{"compound": "rhombohedral ordered SnS1.5Se0.5", "space_group": "R-3m, rhombohedral", "method": "DFT (LDA)", "formation energy [eV per atom]": -0.44}
{"compound": "tetragonal Pd2GdP2(100)", "space_group": "I4/mmm, tetragonal", "system": "6.2 Å film", "method": "DFT (r2SCAN)", "remark": "doubtful", "density of states within about 0.2 eV of the Fermi level [states/eV per atom]": 0.498, "spin polarisation near the Fermi level [%]": 26.19}
{"compound": "orthorhombic NiPtSi2(100)", "space_group": "Pmn21, orthorhombic", "system": "10.5 Å film", "method": "DFT-PBE", "density of states within about 0.2 eV of the Fermi level [states/eV per atom]": 0.372}
{"compound": "cubic InCdNiLi(110)", "space_group": "F-43m, cubic", "system": "4.5 Å film", "method": "PW91", "work function [eV]": 3.50}
{"compound": "D023 ZrAl3", "space_group": "I4/mmm", "system": "(100) surface, 6.0 Å film", "method": "DFT-PBEsol", "calculated band gap [eV]": 0.00, "experiment": "bulk ZrAl3 (tetragonal, I4/mmm): band gap 0 eV (a metal, no gap)"}
{"compound": "fct FePt(110)", "system": "9.5 Å film", "method": "DFT-PBEsol", "mean distance to the nearest neighbour [Å]": 2.613, "distance between the film's outermost nuclei [Å]": 7.523, "shortest distance between two atoms [Å]": 2.603}
{"compound": "vacancy-ordered double perovskite Cs2PbCl6", "space_group": "Fm-3m", "system": "(110) surface, 7.6 Å film", "method": "DFT-PBE", "ionization energy [eV]": 7.28}
{"compound": "MgBi2TiO6", "space_group": "R-3", "system": "(11-20) surface, 11.3 Å film", "method": "LAK", "electron affinity [eV]": 3.50}